Ca3MgO [Pm-3m] by HSEsol+SOC -> bulk modulus 45 GPa
Hf3Sc2In3 [Immm, #71] by MACE-MPA-0 (machine-learned potential) -> bulk modulus 91 GPa
Hf2NbGa [Cmcm] by PBEsol -> bulk modulus 133 GPa
K2AuCuSe2 [C2/m, #12], cell parameters taken from Rb2AuCuSe2 by PET-OMAD-S+D3(BJ) (machine-learned potential) -> bulk modulus 14 GPa
PbTaNO2 [P4/mmm], on the lattice of BaTaNO2 by r²SCAN -> bulk modulus 185 GPa
TiHfTaSe6 [P3m1, #156] by r²SCAN+rVV10 -> bulk modulus 38 GPa
C7H6As2 [P2_1, #4] by rVV10 -> bulk modulus 12 GPa
MgZr3Ir2NiGa2 [Amm2, #38] by r²SCAN -> bulk modulus 149 GPa
TiW2TaC4 [C2/m] by MACE-MPA-0 (machine-learned potential) -> bulk modulus 303 GPa
BAl3P3As [P3m1, #156] by GFN1-xTB (tight binding) -> bulk modulus 84 GPa
LiScBi2O6 [R3] by SevenNet-0 (machine-learned potential) -> bulk modulus 58 GPa
CdZnSnO4 [Pmma, #51] by MACE-MPA-0 (machine-learned potential) -> bulk modulus 128 GPa
Pt2Cu2Zn [R-3m, #166] by PET-OMat-S (machine-learned potential) -> bulk modulus 167 GPa
Ta3Co2Mo4 [P-3m1, #164] by EAM (force field) -> bulk modulus 193 GPa
HfTiAg3 [P4mm] by PET-OMat-S (machine-learned potential) -> bulk modulus 114 GPa
Co4NiCu5 [Cm, #8] by EAM (force field) -> bulk modulus 136 GPa
HfAgSi2 [P4/nmm, #129] by HSE06 -> bulk modulus 129 GPa
Al7P5Sb2 [R3m, #160] by SevenNet-0 (machine-learned potential) -> bulk modulus 72 GPa
Nb3Ru4Ti [I4/mmm, #139] by PET-OMat-S (machine-learned potential) -> bulk modulus 220 GPa
CsScS2 [P6_3/mmc, #194], cell parameters taken from CsTmS2 by MACE-MPA-0 (machine-learned potential) -> bulk modulus 31 GPa
simple cubic Sn by rev-vdW-DF2 -> bulk modulus 42 GPa [experiment: Sn (I41/amd): bulk modulus = 58.2 GPa (cast)]
TiVCr [Imma] by PBEsol -> bulk modulus 176 GPa
Cs2K2Mg4Sb3As [I4mm] by HSE06 -> bulk modulus 18 GPa
AgMnO2 [P-1, #2] by PET-OMat-S (machine-learned potential) -> bulk modulus 107 GPa